Q: What does DFT-PBEsol give for the (0001) facet of SnGe (tin germanide) (R3̄m) (21.2 Å slab, dangling bonds saturated with H)?
A: The centre-to-centre vertical distance between the film's highest and lowest atoms other than hydrogen is 18.24 angstrom and the minimum pair distance r_min (H atoms omitted) is 2.456 angstrom.

Task: estimate the DFT-PBEsol result for the (110) surface of SiGe (C2/c) (9.9 Å film, hydrogen-capped).
Answer: centre-to-centre vertical distance between the film's highest and lowest atoms other than hydrogen 9.349 angstrom and minimum pair distance r_min (H atoms omitted) 2.346 angstrom

Q: What does DFT-PBEsol give for the (111) facet of diamond (C) (4.1 Å slab, dangling bonds saturated with H)?
A: The centre-to-centre vertical distance between the film's highest and lowest atoms other than hydrogen is 2.521 angstrom and the minimum pair distance r_min (H atoms omitted) is 1.529 angstrom.

Task: estimate the DFT-PBEsol result for the (110) facet of BC8 Sn (8.4 Å slab, dangling bonds saturated with H).
Answer: centre-to-centre vertical distance between the film's highest and lowest atoms other than hydrogen 7.992 angstrom and minimum pair distance r_min (H atoms omitted) 2.786 angstrom

Task: estimate the DFT-PBEsol result for the (112̄0) facet of hexagonal-diamond Ge (12.0 Å slab, dangling bonds saturated with H).
Answer: centre-to-centre vertical distance between the film's highest and lowest atoms other than hydrogen 9.928 angstrom and minimum pair distance r_min (H atoms omitted) 2.437 angstrom

Q: What does DFT-PBE give for the (111) facet of diamond cubic Si (Fd3̄m) (9.5 Å slab, dangling bonds saturated with H)?
A: The centre-to-centre vertical distance between the film's highest and lowest atoms other than hydrogen is 7.039 angstrom and the minimum pair distance r_min (H atoms omitted) is 2.359 angstrom.

Q: What does DFT-PBE give for the (110) facet of beta-SiC (13.9 Å slab, dangling bonds saturated with H)?
A: The centre-to-centre vertical distance between the film's highest and lowest atoms other than hydrogen is 12.36 angstrom and the minimum pair distance r_min (H atoms omitted) is 1.875 angstrom.